Simulation summary

We ran harmonic transition-state theory on optB88-vdW//rev-vdW-DF2 on the dissociation of adsorbed AlI into adsorbed Al and I on Mo(110) (remark: the same calculation in rev-vdW-DF2 missed its lab check on barriers) and found that its base-10 logarithm of the forward reaction rate constant in s⁻¹ at 200 °C is 12.1, its base-10 logarithm of the forward reaction rate constant in s⁻¹ at 300 °C is 12.1, its base-10 logarithm of the forward reaction rate constant in s⁻¹ at 400 °C is 12.1, its log10 of the reverse rate constant in s⁻¹ at 300 °C, per site at unit coverages is 8.1 and its log10 of the reactive uptake coefficient per gas-surface collision at T = 300 °C is 0.0.

We ran harmonic transition-state theory on RPBE//rev-vdW-DF2 on the reaction IrO(hfac)* → Ir(hfac)* + O* on Ir(111) (hfac: hexafluoroacetylacetonate) and found that its base-10 logarithm of the forward reaction rate constant in s⁻¹ at 200 °C is 13.0, its base-10 logarithm of the forward reaction rate constant in s⁻¹ at 300 °C is 13.1, its base-10 logarithm of the forward reaction rate constant in s⁻¹ at 400 °C is 13.1 and its log10 of the reverse rate constant in s⁻¹ at 300 °C, per site at unit coverages is -1.5.

We ran harmonic transition-state theory on rev-vdW-DF2 on the reaction Al(N(CH3)2)2(Cp)* → Al(N(CH3)2)(Cp)* + N(CH3)2* on Al-terminated Al3Ta(110) (remark: this method missed its lab check on barriers) and found that its base-10 logarithm of the forward reaction rate constant in s⁻¹ at 200 °C is 7.2, its base-10 logarithm of the forward reaction rate constant in s⁻¹ at 300 °C is 8.3, its base-10 logarithm of the forward reaction rate constant in s⁻¹ at 400 °C is 9.0, its log10 of the reverse rate constant in s⁻¹ at 300 °C, per site at unit coverages is 6.5 and its log10 of the reactive uptake coefficient per gas-surface collision at T = 300 °C is 0.0.

We ran harmonic transition-state theory on RPBE//rev-vdW-DF2 on the elementary step MoO(OH)Br2* → MoO2Br2* + H* on Si-terminated MoSi2(10-11) (hexagonal phase) and found that its base-10 logarithm of the forward reaction rate constant in s⁻¹ at 200 °C is 6.3, its base-10 logarithm of the forward reaction rate constant in s⁻¹ at 300 °C is 7.4, its base-10 logarithm of the forward reaction rate constant in s⁻¹ at 400 °C is 8.3 and its log10 of the reverse rate constant in s⁻¹ at 300 °C, per site at unit coverages is 1.8.